{"formula": "tetragonal Cu4TiS4", "sg": "I-42m", "case": "-4.5% biaxial strain in the (001) plane", "xc": "DFT-LDA", "volume per atom [Å³/atom]": 15.7}
{"formula": "tetragonal ordered Ba0.5Sr0.5TiSe3", "sg": "P4/mmm", "xc": "SevenNet-l3i5 (machine-learned potential)", "formation energy per atom [eV atom⁻¹]": -1.39}